{"formula": "breaking of the Si-N bond by OH⁻(aq) in SiN_x modeled as the cluster Si(NH2)2F-NH2", "case": "3 additional explicit H₂O, etchant at 1 mol L⁻¹, associative reaction path", "xc": "r²SCAN-D4/SMD//B3LYP-D4", "remark": "this method missed its lab check; in ωB97M-V/SMD it lies below a neighboring minimum, so is no barrier from that side", "free energy of the third activated complex (H transfer) relative to the sum of the individual reactant free energies at 25 °C [kJ mol⁻¹]": -16.6, "Gibbs free energy of the fourth transition state (Si-N bond cleavage) relative to the separated reactants at 25 °C [kJ mol⁻¹]": -12.6}